SiH adlayer on the Si-terminated HfSi(210) surface (b < c < a), 1.07 nm² cell; rev-vdW-DF2 (remark: not checked against measurements); mean formation energy per adsorbate (14.0 per nm², against SiH4(g) and H2(g)) -0.26 eV; mean formation energy per adsorbate (15.0 per nm², against SiH4(g) and H2(g)) -0.19 eV
adlayer of RuCp on Ru(0001), 1.59 nm² cell; rev-vdW-DF2 (remark: not checked against measurements); mean formation energy per adsorbate (0.6 per nm², against Ru(s), CH4(g) and H2(g)) 4.94 eV; mean formation energy per adsorbate (1.3 per nm², against Ru(s), CH4(g) and H2(g)) 4.99 eV; mean formation energy per adsorbate (1.9 per nm², against Ru(s), CH4(g) and H2(g)) 4.96 eV; mean formation energy per adsorbate (2.5 per nm², against Ru(s), CH4(g) and H2(g)) 4.98 eV; mean formation energy per adsorbate (3.1 per nm², against Ru(s), CH4(g) and H2(g)) 5.11 eV; mean formation energy per adsorbate (3.8 per nm², against Ru(s), CH4(g) and H2(g)) 5.16 eV
layer of surface-bound CHC on a (110) slab of tetragonal MoSi2 terminated by both Mo and Si atoms, 1.25 nm² cell; r2SCAN+rVV10//rev-vdW-DF2 (remark: not checked against measurements; at best metastable in rev-vdW-DF2; lies above a mixture of thinner and denser layers in rev-vdW-DF2); mean formation energy per adsorbate (7.2 per nm², against CH4(g) and H2(g)) 4.02 eV
adsorbed layer of CN on Al-terminated Al3Ta(110), 1.4 nm² cell; rev-vdW-DF2 (remark: not checked against measurements; the surface itself rearranges; may be far too high, as forms that rebuild the surface were set aside); mean formation energy per adsorbate (7.2 per nm², against CH4(g), NH3(g) and H2(g)) 2.13 eV
Cp overlayer on the (0001) face of cobalt, 1.33 nm² cell; optB88-vdW//rev-vdW-DF2 (remark: not checked against measurements; at best metastable in rev-vdW-DF2); mean formation energy per adsorbate (3.8 per nm², against CH4(g) and H2(g)) 5.12 eV
adsorbed OH on the Ni/Si-terminated (111) surface of NiSi, 1.16 nm² cell; rev-vdW-DF2 (remark: not checked against measurements; the surface itself rearranges; lies above a mixture of thinner and denser layers in rev-vdW-DF2; may be far too high, as forms that rebuild the surface were set aside); mean formation energy per adsorbate (13.0 per nm², against H2O(g) and H2(g)) -0.83 eV
an adlayer of C2H5 on Al/Ir-terminated IrAl(110), 1.02 nm² cell; r2SCAN+rVV10//rev-vdW-DF2 (remark: not checked against measurements); mean formation energy per adsorbate (6.8 per nm², against CH4(g) and H2(g)) 1.30 eV; mean formation energy per adsorbate (7.8 per nm², against CH4(g) and H2(g)) 1.49 eV; mean formation energy per adsorbate (8.8 per nm², against CH4(g) and H2(g)) 1.78 eV
adsorbed layer of C2H5 on Al-terminated Al3Ti(110), 1.4 nm² cell; optB88-vdW//rev-vdW-DF2 (remark: not checked against measurements; the surface itself rearranges; at best metastable in rev-vdW-DF2; may be far too high, as forms that rebuild the surface were set aside); mean formation energy per adsorbate (7.1 per nm², against CH4(g) and H2(g)) 1.30 eV; mean formation energy per adsorbate (10.0 per nm², against CH4(g) and H2(g)) 2.04 eV
Ru/RuAl(100) adlayer system with atomic Ru on the Al termination, 1.07 nm² cell; r2SCAN+rVV10//rev-vdW-DF2 (remark: not checked against measurements; lies above a mixture of thinner and denser layers in rev-vdW-DF2; may include the slab's own magnetism); mean formation energy per adsorbate (3.7 per nm², against Ru(s)) 1.33 eV; mean formation energy per adsorbate (5.6 per nm², against Ru(s)) 1.26 eV; mean formation energy per adsorbate (7.4 per nm², against Ru(s)) 1.11 eV; mean formation energy per adsorbate (9.3 per nm², against Ru(s)) 1.05 eV; mean formation energy per adsorbate (14.9 per nm², against Ru(s)) 0.77 eV
an adlayer of OH on Mo(111), 1.2 nm² cell; rev-vdW-DF2 (remark: at best metastable in rev-vdW-DF2); mean formation energy per adsorbate (13.3 per nm², against H2O(g) and H2(g)) -1.12 eV
an adlayer of atomic H on Si-terminated TiSi(210) (axes b < c < a), 0.97 nm² cell; RPBE//rev-vdW-DF2 (remark: not checked against measurements); mean formation energy per adsorbate (14.4 per nm², against H2(g)) 0.04 eV; mean formation energy per adsorbate (16.4 per nm², against H2(g)) 0.05 eV; mean formation energy per adsorbate (20.5 per nm², against H2(g)) 0.07 eV; mean formation energy per adsorbate (23.6 per nm², against H2(g)) 0.09 eV
adsorbed layer of SiF on Si-terminated NiSi2(111), 1.15 nm² cell; RPBE//rev-vdW-DF2 (remark: not checked against measurements; lies above a mixture of thinner and denser layers in rev-vdW-DF2); mean formation energy per adsorbate (2.6 per nm², against HF(g), SiH4(g) and H2(g)) -0.98 eV
an adlayer of TaCp on Si-terminated TaSi2(10-12), 1.53 nm² cell; RPBE//rev-vdW-DF2 (remark: not checked against measurements; the surface itself rearranges; a forced packing, past saturation); mean formation energy per adsorbate (4.6 per nm², against Ta(s), CH4(g) and H2(g)) 6.74 eV; mean formation energy per adsorbate (5.2 per nm², against Ta(s), CH4(g) and H2(g)) 7.53 eV
Si/Ti-terminated (131) surface of C54-type TiSi2 with an adsorbed SiCl layer (lattice constants a < b < c), 1.11 nm² cell; r2SCAN+rVV10//rev-vdW-DF2 (remark: not checked against measurements; at best metastable in rev-vdW-DF2); mean formation energy per adsorbate (0.9 per nm², against SiH4(g), HCl(g) and H2(g)) -1.91 eV; mean formation energy per adsorbate (10.9 per nm², against SiH4(g), HCl(g) and H2(g)) -1.05 eV
I adatoms on the Ni-terminated (100) surface of δ-Ni2Si (axes b < a < c), 1.05 nm² cell; r2SCAN+rVV10//rev-vdW-DF2 (remark: not checked against measurements); mean formation energy per adsorbate (6.7 per nm², against I2(g)) -1.68 eV; mean formation energy per adsorbate (7.6 per nm², against I2(g)) -1.59 eV
an adlayer of Cp on Al/Co-terminated CoAl(110), 0.91 nm² cell; rev-vdW-DF2 (remark: not checked against measurements); mean formation energy per adsorbate (1.1 per nm², against CH4(g) and H2(g)) 4.64 eV; mean formation energy per adsorbate (2.2 per nm², against CH4(g) and H2(g)) 4.61 eV; mean formation energy per adsorbate (3.3 per nm², against CH4(g) and H2(g)) 4.96 eV; mean formation energy per adsorbate (4.4 per nm², against CH4(g) and H2(g)) 5.07 eV